Relaxed structures from a DFT study of Mn at the coincidence interface of Rh(111) with two sheets of graphene

They can include metastable forms and reference structures, such as a clean host or a free molecule. Learned potentials proposed many of the starting structures, and made any amorphous part.

A periodic cell (C64MnRh90, net moment 2.1 μB), relaxed in r2SCAN+rVV10 with the first 45 atoms held:
155
Lattice="9.3746 2.3196 0 -6.6962 6.9589 0 0 0 22.1977" pbc="T T T"
C -3.356 3.497 15.655
C 5.347 3.485 15.655
C 4 3.873 15.656
C 6.356 4.457 15.656
C 3.663 5.233 15.655
C 4.673 6.205 15.656
C 5.68 2.144 15.91
C 3.005 2.914 15.913
C 7.684 4.075 15.913
C -2.361 4.456 15.91
C 2.336 5.615 15.91
C 4.34 7.546 15.913
C 4.676 1.186 16.094
C 3.344 1.572 16.113
C 7.012 1.767 16.105
C -0.698 2.72 16.113
C 8.012 2.727 16.094
C 1.674 3.304 16.094
C -1.03 4.066 16.094
C 1.343 4.65 16.105
C -2.7 5.798 16.105
C -4.032 6.185 16.094
C 2.008 6.963 16.094
C 3.008 7.923 16.113
C 2.346 0.584 16.37
C 0.992 0.979 16.419
C 0.657 2.349 16.37
C 9.347 2.323 16.37
C -0.012 5.023 16.354
C -0.347 6.391 16.391
C -1.7 6.785 16.354
C 0.67 7.366 16.354
Rh 0.968 2.531 18.628
Rh 9.034 2.502 18.628
Rh -0.329 4.842 18.623
Rh -4.348 7.182 18.628
Rh -1.699 7.15 18.623
Rh 0.985 7.182 18.623
Rh -1.703 2.513 18.7
Rh 3.668 2.546 18.7
Rh 6.334 2.536 18.697
Rh -3.027 4.827 18.697
Rh 5.01 4.845 18.724
Rh 2.348 4.853 18.697
Rh 3.69 7.157 18.7
Rh 0.992 0.978 0.809
Rh 3.675 0.978 0.802
Rh -3.029 3.3 0.803
Rh -0.353 3.302 0.81
Rh 2.332 3.298 0.805
Rh 5.011 3.299 0.808
Rh 7.686 3.297 0.806
Rh -4.366 5.616 0.808
Rh -1.688 5.622 0.803
Rh 0.995 5.615 0.804
Rh 3.672 5.616 0.802
Rh -0.346 7.938 0.797
Rh 2.328 7.933 0.805
Rh -1.681 2.525 2.998
Rh 0.993 2.523 3.004
Rh 3.669 2.526 3.003
Rh 6.349 2.524 2.999
Rh 9.028 2.526 3.005
Rh -3.027 4.846 2.998
Rh -0.35 4.844 2.996
Rh 2.322 4.847 2.993
Rh 5.008 4.843 2.997
Rh -4.366 7.167 3.004
Rh -1.688 7.162 2.992
Rh 0.991 7.167 2.997
Rh 3.671 7.166 3.003
Rh -0.349 1.753 5.201
Rh 2.338 1.76 5.202
Rh 5.008 1.755 5.195
Rh -1.689 4.075 5.197
Rh 0.988 4.073 5.196
Rh 3.671 4.075 5.196
Rh 6.346 4.071 5.196
Rh -5.705 6.391 5.201
Rh -3.026 6.391 5.198
Rh -0.347 6.391 5.197
Rh 2.33 6.393 5.199
Rh 5.01 6.382 5.2
Rh 0.981 8.715 5.199
Rh 1.001 0.981 7.361
Rh 3.669 0.991 7.365
Rh -3.027 3.286 7.368
Rh -0.357 3.297 7.358
Rh 2.339 3.307 7.366
Mn 5.008 3.3 7.382
Rh 7.678 3.294 7.367
Rh -4.372 5.609 7.366
Rh -1.687 5.626 7.36
Rh 0.997 5.612 7.36
Rh 3.679 5.613 7.37
Rh -0.36 7.945 7.366
Rh 2.323 7.947 7.364
Rh -1.694 2.521 9.515
Rh 0.981 2.524 9.508
Rh 3.672 2.526 9.51
Rh 6.348 2.522 9.508
Rh 9.035 2.526 9.513
Rh -0.355 4.845 9.502
Rh 2.33 4.834 9.513
Rh 5.011 4.843 9.521
Rh -3.027 4.856 9.511
Rh -4.366 7.163 9.512
Rh -1.687 7.176 9.506
Rh 0.991 7.156 9.505
Rh 3.659 7.168 9.519
C 5.344 3.482 12.548
C 5.009 4.839 12.484
C 3.667 5.227 12.547
C 6.017 5.807 12.546
C 4.339 2.516 12.617
C 3 2.905 12.629
C -2.019 3.1 12.619
C 6.683 3.096 12.621
C 7.689 4.065 12.63
C 2.663 4.261 12.62
C -3.693 4.84 12.61
C 3.332 6.58 12.612
C 4.339 7.546 12.617
C 2.332 0.586 12.704
C 4.675 1.165 12.739
C -0.348 1.36 12.7
C 7.016 1.746 12.743
C 1.997 1.94 12.698
C 0.657 2.327 12.712
C 9.361 2.326 12.707
C -1.017 4.066 12.742
C 1.327 4.647 12.744
C -2.69 5.804 12.735
C -5.37 6.578 12.691
C 1.995 6.965 12.737
C -3.025 7.157 12.744
C 1.659 8.318 12.748
C 0.323 3.68 12.753
C -1.352 5.418 12.8
C 0.992 5.999 12.802
C -0.684 7.739 12.802
C -0.348 6.385 12.854
Rh 2.324 1.746 20.842
Rh 5.012 1.739 20.834
Rh -0.339 1.751 20.843
Rh -1.675 4.083 20.835
Rh 0.984 4.059 20.825
Rh 3.661 4.063 20.843
Rh 6.36 4.068 20.843
Rh -5.707 6.401 20.843
Rh -3.034 6.402 20.824
Rh -0.346 6.39 20.825
Rh 2.317 6.397 20.833
Rh 5.007 6.404 20.842
Rh 1.005 8.713 20.823

A periodic cell (C64MnRh90, net moment 0.1 μB), relaxed in r2SCAN+rVV10 with the first 45 atoms held:
155
Lattice="9.3746 2.3196 0 -6.6962 6.9589 0 0 0 22.1977" pbc="T T T"
C -3.356 3.497 15.655
C 5.347 3.485 15.655
C 4 3.873 15.656
C 6.356 4.457 15.656
C 3.663 5.233 15.655
C 4.673 6.205 15.656
C 5.68 2.144 15.91
C 3.005 2.914 15.913
C 7.684 4.075 15.913
C -2.361 4.456 15.91
C 2.336 5.615 15.91
C 4.34 7.546 15.913
C 4.676 1.186 16.094
C 3.344 1.572 16.113
C 7.012 1.767 16.105
C -0.698 2.72 16.113
C 8.012 2.727 16.094
C 1.674 3.304 16.094
C -1.03 4.066 16.094
C 1.343 4.65 16.105
C -2.7 5.798 16.105
C -4.032 6.185 16.094
C 2.008 6.963 16.094
C 3.008 7.923 16.113
C 2.346 0.584 16.37
C 0.992 0.979 16.419
C 0.657 2.349 16.37
C 9.347 2.323 16.37
C -0.012 5.023 16.354
C -0.347 6.391 16.391
C -1.7 6.785 16.354
C 0.67 7.366 16.354
Rh 0.968 2.531 18.628
Rh 9.034 2.502 18.628
Rh -0.329 4.842 18.623
Rh -4.348 7.182 18.628
Rh -1.699 7.15 18.623
Rh 0.985 7.182 18.623
Rh -1.703 2.513 18.7
Rh 3.668 2.546 18.7
Rh 6.334 2.536 18.697
Rh -3.027 4.827 18.697
Rh 5.01 4.845 18.724
Rh 2.348 4.853 18.697
Rh 3.69 7.157 18.7
Rh 0.993 0.979 0.808
Rh 3.677 0.978 0.803
Rh -3.028 3.298 0.808
Rh -0.349 3.304 0.804
Rh 2.332 3.299 0.807
Rh 5.011 3.3 0.803
Rh 7.687 3.298 0.806
Rh -4.363 5.616 0.81
Rh -1.687 5.617 0.797
Rh 0.991 5.617 0.798
Rh 3.671 5.617 0.808
Rh -0.346 7.937 0.798
Rh 2.329 7.933 0.803
Rh -1.685 2.521 2.999
Rh 0.99 2.524 3.007
Rh 3.666 2.524 2.999
Rh 6.352 2.522 2.995
Rh 9.028 2.526 3.001
Rh -3.021 4.848 3.001
Rh -0.348 4.844 2.994
Rh 2.325 4.845 2.995
Rh 5.006 4.843 2.998
Rh -4.365 7.168 3.001
Rh -1.687 7.168 2.995
Rh 0.992 7.164 2.994
Rh 3.671 7.171 3.004
Rh -0.348 1.753 5.199
Rh 2.33 1.756 5.199
Rh 5.008 1.756 5.195
Rh -1.696 4.077 5.181
Rh 0.99 4.073 5.197
Rh 3.677 4.078 5.182
Rh 6.351 4.072 5.196
Rh -5.704 6.383 5.183
Rh -3.027 6.397 5.194
Rh -0.349 6.391 5.194
Rh 2.328 6.388 5.194
Rh 5.009 6.392 5.198
Rh 0.992 8.711 5.194
Rh 0.991 0.992 7.373
Rh 3.662 0.984 7.364
Rh -3.027 3.298 7.363
Rh -0.337 3.293 7.372
Rh 2.321 3.292 7.376
Rh 5.007 3.305 7.361
Rh 7.695 3.304 7.365
Rh -4.367 5.62 7.361
Rh -1.691 5.614 7.358
Rh 0.992 5.61 7.366
Rh 3.67 5.617 7.364
Rh -0.348 7.941 7.362
Rh 2.335 7.939 7.356
Rh -1.696 2.523 9.515
Rh 3.682 2.51 9.514
Rh 6.363 2.525 9.518
Rh 9.016 2.518 9.509
Rh -3.019 4.845 9.516
Rh 2.325 4.849 9.513
Rh 4.996 4.841 9.531
Rh -0.349 4.859 9.506
Rh -4.357 7.163 9.51
Rh -1.69 7.17 9.511
Rh 0.992 7.152 9.511
Rh 3.67 7.179 9.518
Mn 0.988 2.523 9.613
C 5.329 3.476 12.55
C 4.994 4.833 12.484
C 3.651 5.221 12.55
C 4.324 2.51 12.626
C 2.984 2.899 12.645
C -2.034 3.094 12.629
C 6.668 3.09 12.625
C 7.673 4.059 12.643
C 2.648 4.255 12.631
C -3.708 4.834 12.623
C 6.002 5.802 12.55
C 3.317 6.574 12.622
C 4.324 7.54 12.636
C 2.316 0.579 12.735
C -0.364 1.354 12.728
C 7.001 1.74 12.749
C 1.982 1.934 12.731
C 9.346 2.319 12.734
C -2.705 5.798 12.75
C -5.385 6.571 12.721
C 1.98 6.959 12.747
C 4.659 1.16 12.75
C 0.642 2.321 12.75
C 0.307 3.674 12.777
C -1.033 4.06 12.757
C 1.312 4.642 12.758
C -1.367 5.412 12.81
C 0.977 5.994 12.81
C -3.041 7.151 12.764
C -0.699 7.732 12.808
C 1.644 8.312 12.762
C -0.363 6.379 12.862
Rh -0.339 1.75 20.843
Rh 2.324 1.746 20.843
Rh 5.012 1.739 20.833
Rh -1.676 4.08 20.831
Rh 0.987 4.059 20.824
Rh 3.661 4.064 20.84
Rh 6.361 4.068 20.843
Rh -5.707 6.401 20.841
Rh -3.035 6.402 20.825
Rh -0.348 6.392 20.823
Rh 2.319 6.397 20.834
Rh 5.007 6.404 20.846
Rh 1.005 8.712 20.823

A periodic cell (C64MnRh90, net moment 0.3 μB), relaxed in r2SCAN+rVV10 with the first 45 atoms held:
155
Lattice="9.3746 2.3196 0 -6.6962 6.9589 0 0 0 22.1977" pbc="T T T"
C -3.356 3.497 15.655
C 5.347 3.485 15.655
C 4 3.873 15.656
C 6.356 4.457 15.656
C 3.663 5.233 15.655
C 4.673 6.205 15.656
C 5.68 2.144 15.91
C 3.005 2.914 15.913
C 7.684 4.075 15.913
C -2.361 4.456 15.91
C 2.336 5.615 15.91
C 4.34 7.546 15.913
C 4.676 1.186 16.094
C 3.344 1.572 16.113
C 7.012 1.767 16.105
C -0.698 2.72 16.113
C 8.012 2.727 16.094
C 1.674 3.304 16.094
C -1.03 4.066 16.094
C 1.343 4.65 16.105
C -2.7 5.798 16.105
C -4.032 6.185 16.094
C 2.008 6.963 16.094
C 3.008 7.923 16.113
C 2.346 0.584 16.37
C 0.992 0.979 16.419
C 0.657 2.349 16.37
C 9.347 2.323 16.37
C -0.012 5.023 16.354
C -0.347 6.391 16.391
C -1.7 6.785 16.354
C 0.67 7.366 16.354
Rh 0.968 2.531 18.628
Rh 9.034 2.502 18.628
Rh -0.329 4.842 18.623
Rh -4.348 7.182 18.628
Rh -1.699 7.15 18.623
Rh 0.985 7.182 18.623
Rh -1.703 2.513 18.7
Rh 3.668 2.546 18.7
Rh 6.334 2.536 18.697
Rh -3.027 4.827 18.697
Rh 5.01 4.845 18.724
Rh 2.348 4.853 18.697
Rh 3.69 7.157 18.7
Rh 0.993 0.978 0.811
Rh 3.677 0.977 0.803
Rh -3.027 3.299 0.804
Rh -0.349 3.304 0.804
Rh 2.333 3.299 0.806
Rh 5.012 3.299 0.803
Rh 7.688 3.299 0.806
Rh -4.365 5.615 0.811
Rh -1.687 5.618 0.799
Rh 0.991 5.617 0.799
Rh 3.669 5.615 0.803
Rh -0.347 7.937 0.798
Rh 2.328 7.933 0.808
Rh -1.686 2.524 3
Rh 0.992 2.525 3.001
Rh 3.668 2.527 2.999
Rh 6.351 2.523 2.995
Rh 9.029 2.53 3.006
Rh -3.024 4.847 2.996
Rh -0.349 4.844 3.001
Rh 2.327 4.843 2.995
Rh 5.01 4.845 2.993
Rh -4.363 7.165 3.006
Rh -1.685 7.167 2.995
Rh 0.992 7.165 2.995
Rh 3.668 7.165 3.005
Rh -0.35 1.745 5.184
Rh 2.329 1.76 5.197
Rh 5.009 1.753 5.195
Rh -1.685 4.073 5.198
Rh 0.99 4.076 5.197
Rh 3.669 4.076 5.196
Rh 6.349 4.073 5.196
Rh -5.704 6.392 5.2
Rh -3.032 6.397 5.18
Rh -0.348 6.39 5.198
Rh 2.339 6.396 5.182
Rh 5.015 6.391 5.196
Rh 0.987 8.707 5.194
Rh 0.992 0.981 7.356
Rh 3.668 0.976 7.356
Rh -3.019 3.303 7.369
Rh -0.348 3.312 7.375
Rh 2.324 3.303 7.365
Rh 5.009 3.302 7.365
Rh 7.692 3.301 7.359
Rh -4.365 5.618 7.36
Rh -1.677 5.612 7.377
Rh 0.982 5.611 7.378
Rh 3.669 5.622 7.362
Rh -0.348 7.931 7.365
Rh 2.33 7.938 7.357
Rh -1.7 2.524 9.516
Rh 0.995 2.514 9.51
Rh 3.664 2.526 9.519
Rh 6.358 2.514 9.516
Rh 9.034 2.533 9.512
Rh 2.336 4.826 9.513
Rh 5.017 4.848 9.535
Rh -3.04 4.85 9.514
Rh -4.355 7.161 9.513
Rh -1.68 7.183 9.506
Rh 0.995 7.172 9.507
Rh 3.654 7.16 9.518
Mn -0.351 4.847 9.616
C -3.329 3.485 12.548
C 5.038 4.836 12.48
C 3.695 5.224 12.544
C -1.658 1.742 12.639
C 4.368 2.513 12.622
C 3.028 2.902 12.63
C -1.991 3.097 12.625
C 6.711 3.093 12.628
C 5.373 3.479 12.55
C 2.692 4.258 12.618
C -3.664 4.837 12.619
C -5.007 5.224 12.629
C 3.361 6.578 12.618
C 0.015 0.003 12.724
C 4.703 1.163 12.75
C -0.32 1.357 12.714
C 2.025 1.937 12.707
C 0.686 2.323 12.723
C -2.662 5.801 12.748
C -5.342 6.575 12.706
C 2.024 6.963 12.748
C -4.336 7.541 12.718
C 7.045 1.743 12.755
C 0.351 3.677 12.765
C -0.989 4.063 12.756
C 1.356 4.644 12.75
C -1.324 5.415 12.815
C 1.021 5.997 12.812
C -2.997 7.154 12.758
C -0.655 7.736 12.814
C 1.688 8.315 12.763
C -0.319 6.383 12.868
Rh -0.339 1.75 20.841
Rh 2.324 1.746 20.844
Rh 5.011 1.739 20.833
Rh -1.676 4.081 20.833
Rh 0.986 4.06 20.824
Rh 3.661 4.064 20.842
Rh 6.361 4.067 20.842
Rh -5.707 6.401 20.847
Rh -3.034 6.402 20.822
Rh -0.347 6.392 20.824
Rh 2.318 6.397 20.831
Rh 5.007 6.405 20.843
Rh 1.006 8.713 20.825

A periodic cell (C64MnRh90, net moment 0.2 μB), relaxed in r2SCAN+rVV10 with the first 45 atoms held:
155
Lattice="9.3746 2.3196 0 -6.6962 6.9589 0 0 0 22.1977" pbc="T T T"
C -3.356 3.497 15.655
C 5.347 3.485 15.655
C 4 3.873 15.656
C 6.356 4.457 15.656
C 3.663 5.233 15.655
C 4.673 6.205 15.656
C 5.68 2.144 15.91
C 3.005 2.914 15.913
C 7.684 4.075 15.913
C -2.361 4.456 15.91
C 2.336 5.615 15.91
C 4.34 7.546 15.913
C 4.676 1.186 16.094
C 3.344 1.572 16.113
C 7.012 1.767 16.105
C -0.698 2.72 16.113
C 8.012 2.727 16.094
C 1.674 3.304 16.094
C -1.03 4.066 16.094
C 1.343 4.65 16.105
C -2.7 5.798 16.105
C -4.032 6.185 16.094
C 2.008 6.963 16.094
C 3.008 7.923 16.113
C 2.346 0.584 16.37
C 0.992 0.979 16.419
C 0.657 2.349 16.37
C 9.347 2.323 16.37
C -0.012 5.023 16.354
C -0.347 6.391 16.391
C -1.7 6.785 16.354
C 0.67 7.366 16.354
Rh 0.968 2.531 18.628
Rh 9.034 2.502 18.628
Rh -0.329 4.842 18.623
Rh -4.348 7.182 18.628
Rh -1.699 7.15 18.623
Rh 0.985 7.182 18.623
Rh -1.703 2.513 18.7
Rh 3.668 2.546 18.7
Rh 6.334 2.536 18.697
Rh -3.027 4.827 18.697
Rh 5.01 4.845 18.724
Rh 2.348 4.853 18.697
Rh 3.69 7.157 18.7
Rh 0.992 0.98 0.806
Rh 3.677 0.978 0.807
Rh -3.03 3.299 0.804
Rh -0.35 3.304 0.803
Rh 2.332 3.299 0.807
Rh 5.011 3.3 0.803
Rh 7.686 3.299 0.806
Rh -4.366 5.618 0.81
Rh -1.688 5.617 0.802
Rh 0.991 5.617 0.799
Rh 3.67 5.616 0.804
Rh -0.347 7.936 0.798
Rh 2.327 7.933 0.804
Rh -1.687 2.523 3
Rh 0.988 2.525 3.001
Rh 3.667 2.527 2.999
Rh 6.351 2.524 2.995
Rh 9.027 2.526 3.001
Rh -3.03 4.848 3.001
Rh -0.35 4.842 2.994
Rh 2.326 4.845 3.002
Rh 5.008 4.844 2.993
Rh -4.368 7.171 3.006
Rh -1.685 7.165 3
Rh 0.994 7.165 2.995
Rh 3.669 7.168 2.999
Rh 2.329 1.747 5.183
Rh -0.35 1.754 5.196
Rh 5.005 1.76 5.196
Rh -1.685 4.073 5.195
Rh 0.991 4.075 5.196
Rh 3.668 4.077 5.198
Rh 6.343 4.075 5.197
Rh -5.709 6.387 5.196
Rh -3.028 6.393 5.197
Rh -0.358 6.398 5.18
Rh 2.329 6.39 5.197
Rh 5.015 6.395 5.183
Rh 0.988 8.709 5.194
Rh 0.994 0.981 7.353
Rh 3.667 0.982 7.359
Rh -3.033 3.303 7.363
Rh -0.342 3.304 7.362
Rh 2.328 3.311 7.376
Rh 4.999 3.306 7.37
Rh 7.685 3.301 7.362
Rh -4.37 5.619 7.361
Rh -1.69 5.618 7.359
Rh 1 5.613 7.373
Rh 3.658 5.612 7.38
Rh -0.352 7.937 7.359
Rh 2.328 7.93 7.363
Rh -1.679 2.532 9.52
Rh 0.966 2.519 9.508
Rh 3.675 2.516 9.517
Rh 6.349 2.526 9.518
Rh 9.029 2.515 9.513
Rh -0.366 4.843 9.506
Rh 5.017 4.832 9.531
Rh -3.042 4.851 9.517
Rh -4.365 7.184 9.514
Rh -1.676 7.159 9.511
Rh 0.995 7.174 9.506
Rh 3.669 7.178 9.516
Mn 2.322 4.84 9.612
C 5.025 4.812 12.483
C 6.033 5.781 12.541
C 4.355 2.489 12.626
C 3.015 2.878 12.644
C -2.003 3.074 12.619
C 6.699 3.069 12.624
C 5.36 3.455 12.551
C 7.704 4.039 12.636
C 2.679 4.234 12.644
C -3.677 4.814 12.61
C 3.682 5.2 12.558
C 3.348 6.554 12.623
C 4.355 7.521 12.623
C -0.333 1.333 12.715
C 2.012 1.913 12.717
C 0.673 2.3 12.732
C -1.001 4.039 12.748
C -2.674 5.777 12.737
C -5.354 6.551 12.703
C -4.349 7.518 12.717
C -2.006 8.098 12.745
C 2.68 9.258 12.723
C 0.338 3.653 12.77
C 1.343 4.621 12.766
C -1.336 5.391 12.804
C 1.008 5.973 12.817
C 2.011 6.939 12.753
C -3.01 7.131 12.751
C -0.668 7.712 12.808
C 1.675 8.292 12.761
C 0.336 8.678 12.752
C -0.332 6.359 12.862
Rh -0.34 1.75 20.842
Rh 2.324 1.746 20.841
Rh 5.01 1.738 20.834
Rh -1.677 4.081 20.834
Rh 0.986 4.06 20.824
Rh 3.66 4.064 20.842
Rh 6.361 4.067 20.842
Rh -5.706 6.401 20.844
Rh -3.035 6.402 20.827
Rh -0.348 6.392 20.822
Rh 2.318 6.397 20.833
Rh 5.007 6.404 20.84
Rh 1.005 8.713 20.824

A periodic cell (C64MnRh90, net moment 0.1 μB), relaxed in r2SCAN+rVV10 with the first 45 atoms held:
155
Lattice="9.3746 2.3196 0 -6.6962 6.9589 0 0 0 22.1977" pbc="T T T"
C -3.356 3.497 15.655
C 5.347 3.485 15.655
C 4 3.873 15.656
C 6.356 4.457 15.656
C 3.663 5.233 15.655
C 4.673 6.205 15.656
C 5.68 2.144 15.91
C 3.005 2.914 15.913
C 7.684 4.075 15.913
C -2.361 4.456 15.91
C 2.336 5.615 15.91
C 4.34 7.546 15.913
C 4.676 1.186 16.094
C 3.344 1.572 16.113
C 7.012 1.767 16.105
C -0.698 2.72 16.113
C 8.012 2.727 16.094
C 1.674 3.304 16.094
C -1.03 4.066 16.094
C 1.343 4.65 16.105
C -2.7 5.798 16.105
C -4.032 6.185 16.094
C 2.008 6.963 16.094
C 3.008 7.923 16.113
C 2.346 0.584 16.37
C 0.992 0.979 16.419
C 0.657 2.349 16.37
C 9.347 2.323 16.37
C -0.012 5.023 16.354
C -0.347 6.391 16.391
C -1.7 6.785 16.354
C 0.67 7.366 16.354
Rh 0.968 2.531 18.628
Rh 9.034 2.502 18.628
Rh -0.329 4.842 18.623
Rh -4.348 7.182 18.628
Rh -1.699 7.15 18.623
Rh 0.985 7.182 18.623
Rh -1.703 2.513 18.7
Rh 3.668 2.546 18.7
Rh 6.334 2.536 18.697
Rh -3.027 4.827 18.697
Rh 5.01 4.845 18.724
Rh 2.348 4.853 18.697
Rh 3.69 7.157 18.7
Rh 0.992 0.978 0.807
Rh 3.677 0.977 0.804
Rh -3.029 3.3 0.808
Rh -0.35 3.303 0.807
Rh 2.332 3.298 0.807
Rh 5.011 3.299 0.804
Rh 7.685 3.298 0.806
Rh -4.364 5.617 0.806
Rh -1.686 5.617 0.802
Rh 0.992 5.616 0.798
Rh 3.67 5.615 0.803
Rh -0.346 7.937 0.798
Rh 2.327 7.932 0.803
Rh -1.69 2.52 3.004
Rh 0.991 2.521 3
Rh 3.667 2.525 3.006
Rh 6.35 2.52 2.995
Rh 9.029 2.524 3.001
Rh -0.346 4.841 2.999
Rh 2.328 4.844 2.995
Rh 5.007 4.845 2.993
Rh -3.026 4.852 3.001
Rh -4.368 7.167 3
Rh -1.687 7.167 2.995
Rh 0.994 7.164 2.995
Rh 3.67 7.166 2.999
Rh -0.345 1.751 5.196
Rh 2.332 1.754 5.198
Rh 5.007 1.754 5.197
Rh -1.69 4.071 5.198
Rh 0.982 4.078 5.18
Rh 3.669 4.071 5.198
Rh 6.353 4.075 5.182
Rh -5.703 6.39 5.196
Rh -3.026 6.382 5.18
Rh -0.351 6.396 5.195
Rh 2.33 6.389 5.195
Rh 5.006 6.385 5.195
Rh 0.988 8.711 5.194
Rh 0.998 0.982 7.36
Rh 3.668 0.99 7.372
Rh -3.031 3.296 7.365
Rh -0.348 3.297 7.357
Rh 2.341 3.291 7.374
Rh 4.998 3.293 7.378
Rh 7.685 3.303 7.357
Rh -4.364 5.617 7.358
Rh -1.69 5.618 7.36
Rh 0.99 5.613 7.359
Rh 3.67 5.607 7.369
Rh -0.356 7.943 7.365
Rh 2.33 7.937 7.36
Rh -1.698 2.52 9.518
Rh 0.971 2.519 9.509
Rh 6.369 2.508 9.51
Rh 9.037 2.523 9.514
Rh -0.345 4.835 9.51
Rh 2.327 4.849 9.514
Rh -3.026 4.867 9.516
Rh 5.01 4.854 9.532
Rh -4.383 7.165 9.508
Rh -1.677 7.16 9.507
Rh 0.984 7.161 9.511
Rh 3.665 7.157 9.52
Mn 3.669 2.52 9.611
C -3.368 3.519 12.546
C 4.999 4.87 12.485
C -1.696 1.777 12.628
C 4.329 2.548 12.647
C -2.029 3.132 12.618
C 6.673 3.127 12.622
C 5.334 3.513 12.556
C 2.653 4.292 12.63
C -3.703 4.871 12.623
C -5.045 5.258 12.634
C 3.657 5.258 12.551
C 3.322 6.612 12.619
C -0.024 0.037 12.721
C 2.321 0.616 12.737
C -0.358 1.391 12.708
C 7.006 1.777 12.748
C 1.986 1.971 12.726
C 0.647 2.358 12.726
C 2.99 2.937 12.657
C -1.027 4.097 12.745
C 1.317 4.679 12.75
C -5.38 6.609 12.714
C 1.985 6.997 12.743
C 4.664 1.197 12.765
C 0.313 3.712 12.76
C -1.362 5.449 12.809
C -2.7 5.835 12.754
C 0.982 6.031 12.805
C -3.036 7.188 12.775
C -0.693 7.77 12.813
C 1.65 8.349 12.755
C -0.358 6.416 12.861
Rh 2.324 1.746 20.843
Rh 5.011 1.738 20.833
Rh -0.339 1.75 20.844
Rh -1.676 4.08 20.836
Rh 0.986 4.059 20.821
Rh 3.661 4.063 20.843
Rh 6.36 4.067 20.84
Rh -5.707 6.401 20.843
Rh -3.035 6.402 20.822
Rh -0.348 6.391 20.825
Rh 2.318 6.397 20.832
Rh 5.008 6.404 20.843
Rh 1.005 8.712 20.823

A periodic cell (C64MnRh90), relaxed in r2SCAN+rVV10 with the first 45 atoms held:
155
Lattice="9.3746 2.3196 0 -6.6962 6.9589 0 0 0 22.1977" pbc="T T T"
C -3.356 3.497 15.655
C 5.347 3.485 15.655
C 4 3.873 15.656
C 6.356 4.457 15.656
C 3.663 5.233 15.655
C 4.673 6.205 15.656
C 5.68 2.144 15.91
C 3.005 2.914 15.913
C 7.684 4.075 15.913
C -2.361 4.456 15.91
C 2.336 5.615 15.91
C 4.34 7.546 15.913
C 4.676 1.186 16.094
C 3.344 1.572 16.113
C 7.012 1.767 16.105
C -0.698 2.72 16.113
C 8.012 2.727 16.094
C 1.674 3.304 16.094
C -1.03 4.066 16.094
C 1.343 4.65 16.105
C -2.7 5.798 16.105
C -4.032 6.185 16.094
C 2.008 6.963 16.094
C 3.008 7.923 16.113
C 2.346 0.584 16.37
C 0.992 0.979 16.419
C 0.657 2.349 16.37
C 9.347 2.323 16.37
C -0.012 5.023 16.354
C -0.347 6.391 16.391
C -1.7 6.785 16.354
C 0.67 7.366 16.354
Rh 0.968 2.531 18.628
Rh 9.034 2.502 18.628
Rh -0.329 4.842 18.623
Rh -4.348 7.182 18.628
Rh -1.699 7.15 18.623
Rh 0.985 7.182 18.623
Rh -1.703 2.513 18.7
Rh 3.668 2.546 18.7
Rh 6.334 2.536 18.697
Rh -3.027 4.827 18.697
Rh 5.01 4.845 18.724
Rh 2.348 4.853 18.697
Rh 3.69 7.157 18.7
Rh 0.991 0.979 0.806
Rh 3.677 0.978 0.802
Rh -3.029 3.299 0.804
Rh -0.351 3.304 0.802
Rh 2.332 3.299 0.805
Rh 5.011 3.299 0.803
Rh 7.686 3.298 0.805
Rh -4.365 5.616 0.805
Rh -1.688 5.619 0.801
Rh 0.99 5.616 0.801
Rh 3.67 5.615 0.803
Rh -0.346 7.937 0.801
Rh 2.328 7.931 0.802
Rh -1.687 2.521 2.998
Rh 0.99 2.523 3
Rh 3.665 2.526 2.998
Rh 6.351 2.523 2.993
Rh 9.029 2.526 3
Rh -3.027 4.849 2.994
Rh -0.354 4.842 2.998
Rh 2.326 4.843 2.993
Rh 5.008 4.845 2.997
Rh -4.369 7.167 2.999
Rh -1.688 7.171 2.998
Rh 0.996 7.162 2.998
Rh 3.672 7.167 2.998
Rh 5.008 1.745 5.179
Rh -0.352 1.754 5.195
Rh 2.331 1.755 5.195
Rh -1.682 4.077 5.18
Rh 0.995 4.074 5.193
Rh 3.671 4.074 5.195
Rh 6.345 4.074 5.195
Rh -5.706 6.389 5.195
Rh -3.03 6.387 5.192
Rh -0.35 6.392 5.196
Rh 2.322 6.396 5.179
Rh 5.007 6.389 5.195
Rh 0.986 8.715 5.193
Rh 0.99 0.979 7.356
Rh 3.672 0.98 7.355
Rh -3.039 3.293 7.373
Rh -0.352 3.303 7.355
Rh 2.338 3.302 7.363
Rh 5.007 3.311 7.372
Rh 7.679 3.305 7.363
Rh -4.369 5.61 7.363
Rh -1.692 5.618 7.36
Rh 0.991 5.617 7.359
Rh 3.679 5.612 7.372
Rh -0.35 7.941 7.36
Rh 2.327 7.935 7.355
Rh -1.676 2.514 9.512
Rh 0.992 2.526 9.513
Rh 3.652 2.52 9.512
Rh 6.363 2.515 9.51
Rh 9.022 2.527 9.513
Rh -0.369 4.841 9.509
Rh 2.311 4.835 9.511
Rh -3.029 4.863 9.511
Rh 1 7.149 9.509
Rh -4.368 7.161 9.513
Rh -1.684 7.181 9.509
Rh 3.67 7.178 9.512
Mn 5.007 4.844 9.61
C 5.008 4.856 12.534
C -1.687 1.762 12.645
C 4.337 2.533 12.637
C 2.998 2.922 12.644
C -2.02 3.117 12.637
C 6.682 3.113 12.636
C -3.36 3.504 12.579
C 5.343 3.499 12.579
C 2.661 4.277 12.635
C -3.695 4.857 12.636
C -5.036 5.243 12.645
C 3.666 5.244 12.578
C 3.331 6.598 12.636
C -0.015 0.023 12.722
C 2.33 0.602 12.723
C 4.673 1.182 12.75
C -0.349 1.376 12.711
C 7.015 1.762 12.749
C 1.995 1.956 12.712
C 0.656 2.344 12.722
C -1.018 4.083 12.749
C 1.325 4.664 12.748
C -2.691 5.821 12.75
C -5.371 6.595 12.711
C 1.994 6.982 12.747
C 0.321 3.697 12.757
C -1.353 5.435 12.806
C 0.991 6.016 12.805
C -3.027 7.174 12.759
C -0.685 7.755 12.806
C 1.658 8.335 12.756
C -0.349 6.402 12.855
Rh -0.339 1.75 20.842
Rh 2.324 1.746 20.842
Rh 5.011 1.739 20.831
Rh -1.676 4.08 20.831
Rh 0.986 4.06 20.824
Rh 3.661 4.064 20.842
Rh 6.36 4.067 20.842
Rh -5.707 6.401 20.842
Rh -3.034 6.402 20.824
Rh -0.348 6.392 20.826
Rh 2.318 6.397 20.831
Rh 5.007 6.404 20.842
Rh 1.004 8.712 20.824
